DFT results

An Al vacancy at the coherent (111) twin boundary in Al3Sc intermetallic in Pm-3m (mirror twin) was studied in PBEsol on rescaled r²SCAN geometries (VASP) (remark: not checked against measurements), where its segregation energy (on the site nearest the fault plane, negative if bound) equals -0.137 eV. Interstitial He atom at an intrinsic stacking fault (ISF) on (111) in B1 N1 in F-43m (q = 0) was studied in r2SCAN meta-GGA (remark: not checked against measurements), where its segregation energy (on the lowest site in the fault, negative if bound) equals -0.759 eV. Within PBEsol on r²SCAN geometries, substitutional Ru solute on the Re site at the (0001) deformation fault (I2) in Re in P6_3/mmc (remark: not checked against measurements) is found to have a segregation energy (on the site nearest the fault plane, negative if bound) of 0.144 eV and a segregation energy (on the lowest site near the fault, negative if bound) of -0.016 eV. Within r2SCAN meta-GGA, Ru on Al's site at the antiphase boundary on (112) in NiAl in Pm-3m (with a shift of 1/2[11-1]) (remark: not checked against measurements; may be too low, as whole planes slid) is found to have a segregation energy (on the site nearest the fault plane, negative if bound) of -0.971 eV. Rh solute atom at an Cu lattice site, coherent TB on (111), in Cu in Fm-3m was studied in RPBE on r²SCAN geometries (remark: not checked against measurements), where its segregation energy (on the site nearest the fault plane, negative if bound) equals 0.016 eV and its segregation energy (on the lowest site near the fault, negative if bound) equals -0.004 eV. Within r2SCAN meta-GGA, substitutional C solute on the Al site at the (0001) deformation fault (I2) in aluminum nitride (AlN) in P6_3mc (q = +1) (remark: not checked against measurements) is found to have a segregation energy (on the site nearest the fault plane, negative if bound, from the side of the polar fault on which the guest's energy is lower) of 0.407 eV and a segregation energy (on the lowest site near the fault, negative if bound, from the side of the polar fault on which the guest's energy is lower) of 0.013 eV. Substitutional Cd solute on the Ga site at the (0001) deformation fault (I2) in gallium nitride (GaN) in P6_3mc (q = -1) was studied in HSE06 on r²SCAN geometries (remark: not checked against measurements), where its segregation energy (on the site nearest the fault plane, negative if bound, from the side of the polar fault on which the guest's energy is lower) equals 0.074 eV and its segregation energy (on the lowest site near the fault, negative if bound, from the side of the polar fault on which the guest's energy is lower) equals 0.011 eV. Within r²SCAN (VASP), Mn substituting for Ga at an extrinsic stacking fault (ESF) on (111) in gallium arsenide (GaAs) in F-43m (q = -1) (remark: not checked against measurements; uncertain by about 0.005 eV from the potential step across the fault) is found to have a segregation energy (on the site nearest the fault plane, negative if bound, from the side of the polar fault on which the guest's energy is lower) of 0.000 eV and a segregation energy (on the lowest site near the fault, negative if bound, from the side of the polar fault on which the guest's energy is lower) of -0.021 eV. Ge on P's site at the antiphase boundary on (110) in InP in F-43m (after sliding sideways from the ideal structure, charge -1) was studied in PBEsol on r²SCAN geometries (remark: not checked against measurements; the reference site may not be converged), where its segregation energy (on the site nearest the fault plane, negative if bound) equals -0.367 eV. Substitutional Ge on the Rh sublattice at an anti-phase boundary on (110) in RhAl intermetallic in Pm-3m (1/2[1-11] translation, with the structure then moved off ideal parallel to the fault plane) was studied in RPBE on r²SCAN geometries (remark: not checked against measurements), where its segregation energy (on the site nearest the fault plane, negative if bound) equals -1.256 eV. Ni in place of one Co atom 0.1 Å below the Co/Si-terminated CoSi(100) surface was studied in rev-vdW-DF2 (remark: this method missed its lab check on pure metals), where its segregation energy (from the like site 4.3 Å deep, negative if this site is favored) equals -0.39 eV. Within PBEsol on r²SCAN geometries, Ru-site Nb at the energy barrier top for 1/3[-12-10] shear on (10-10) in Ru in P6_3/mmc (remark: not checked against measurements; the reference site may not be converged) is found to have a segregation energy (on the site nearest the fault plane, negative if bound) of -0.590 eV. Substitutional Ni on the Al sublattice at an anti-phase boundary on (110) in IrAl intermetallic in Pm-3m (1/2[1-11] translation, with the structure then moved off ideal parallel to the fault plane) was studied in r2SCAN meta-GGA (remark: not checked against measurements; the reference site may not be converged), where its segregation energy (on the site nearest the fault plane, negative if bound) equals 0.446 eV and its segregation energy (on the lowest site near the fault, negative if bound) equals 0.305 eV. Cd_Zn at the (10-10) IDB* inversion domain boundary in zinc oxide (ZnO) in P6_3mc (q = 0) was studied in r2SCAN meta-GGA (remark: not checked against measurements), where its segregation energy (on the site nearest the fault plane, negative if bound) equals -0.032 eV. Within r2SCAN meta-GGA, Ti-site Sc at the energy barrier top for 1/2[1-10] shear on (110) in titanium nitride (TiN) in Fm-3m (remark: not checked against measurements) is found to have a segregation energy (on the site nearest the fault plane, negative if bound) of 0.202 eV and a segregation energy (on the lowest site near the fault, negative if bound) of 0.042 eV. Within rev-vdW-DF2, substitutional Sb on the Rh site 0.8 Å below the Si-terminated (011) surface of MnP-type RhSi (lattice constants ordered b < a < c, antimony displaced from the site upon relaxation) (remark: this method missed its lab check on pure metals; reference state: a whole plane shifted sideways, so it may depend on the slab's size; reference state: metastable, as a structure with a displaced host atom lies lower) is found to have a segregation energy (from the like site 3.3 Å deep, negative if this site is favored) of -1.92 eV.